InBi (P4/nmm), (100) plane strained biaxially by +3% / MACE-MPA-0 (machine-learned potential) / energy difference ΔE with respect to the unstrained lattice: 4.704 meV per atom / direction-averaged in-plane stress σip (positive for tension): 0.778 GPa
Pb2SSe, 2D slab, biaxial in-plane strain ε = -0.8% / CHGNet 0.3.0 (machine-learned potential) / energy difference ΔE with respect to the unstrained lattice: 0.587 meV per atom / mean in-plane 2D stress (positive = tensile): -0.265 N/m
ZrHfSe2Te2 (P2/m), -1.5% [100] uniaxial strain / vdW-DF3-opt1 / energy difference ΔE with respect to the unstrained lattice: 0.833 meV per atom / applied uniaxial stress (σ > 0 for tension): -0.605 GPa
Cs2SiH6 (Fm-3m), +2% uniaxial strain along [001] / PBEsol / energy difference ΔE with respect to the unstrained lattice: 0.218 meV per atom / applied uniaxial stress (σ > 0 for tension): 0.462 GPa
AgInTeS (I212121), +2% [100] uniaxial strain / PBEsol / energy difference ΔE with respect to the unstrained lattice: 0.798 meV per atom / applied uniaxial stress (σ > 0 for tension): 0.474 GPa
TlSe-type InGaTe2 (I4/mcm), (100) plane strained biaxially by -1% / SOGGA / energy difference ΔE with respect to the unstrained lattice: 1.396 meV per atom / direction-averaged in-plane stress σip (positive for tension): -0.764 GPa
hcp Ru (P63/mmc), -1.6% biaxial strain in the (0001) plane / r2SCAN (remark: doubtful) / energy difference ΔE with respect to the unstrained lattice: 15.82 meV per atom
P2-type NaCoO2, under +4.5% shear between [1-100] and [0001] / r2SCAN / energy difference ΔE with respect to the unstrained lattice: 4.191 meV per atom / shearing stress: 2.994 GPa
Pb3SSe2 (P-3m1), (0001) plane strained biaxially by +1.5% / r2SCAN / energy difference ΔE with respect to the unstrained lattice: 2.968 meV per atom / direction-averaged in-plane stress σip (positive for tension): 1.121 GPa
B1 BaO, under +4.5% shear between [001] and [110] / MACE-MPA-0+D3(BJ) (machine-learned potential) / energy difference ΔE with respect to the unstrained lattice: 4.253 meV per atom / shearing stress: 1.424 GPa
ZrSnSe4, sheet, +1% biaxial strain in its plane / r2SCAN / energy difference ΔE with respect to the unstrained lattice: 1.795 meV per atom / mean in-plane 2D stress (positive = tensile): 0.727 N/m
In6AlP5Sb2 (R3m), (0001) plane strained biaxially by +2.4% / r2SCAN / energy difference ΔE with respect to the unstrained lattice: 11.71 meV per atom / direction-averaged in-plane stress σip (positive for tension): 2.769 GPa